HISS predicts that Ga2MoNb2 (1 0 1) (space group P4/mbm, no. 127) (10.9 Å film) has a vacuum work function of 3.96 eV. PBEsol predicts that RhIrBaP2 (1 0 0) (space group I-4m2, no. 119) (7.8 Å film) (remark: doubtful: the cells may differ in a second way, such as a distortion that only some of them made, so their differences needn't come from the stated change) has a vacuum work function of 3.91 eV.